Within rev-vdW-DF2, a sheet of TeP2O6F2 (space group P-3) (1 layer) is found to have an energy of cleavage of 0.16 J/m^2.

Within rev-vdW-DF2, a sheet of 1T-HfTe2 (space group P-3m1) (1 layer) is found to have an energy of cleavage of 0.36 J/m^2.